Calculated properties

PbHg2Se2Te (No. 71); HSE06; calculated bandgap: 0.00 eV
Ca-La-Ga compound CaLaGa4 (No. 216), constrained to the CaLaAl4 lattice; HSE06; calculated bandgap: 0.00 eV